Computed values

According to DFT (r2SCAN), the Zr9Mo4B(10-11) surface (#194) has a work function φ of 3.76 eV.

At the DFT (r2SCAN) level, the Mg2CoZn3(10-11) surface (#166) shows a work function φ of 3.61 eV.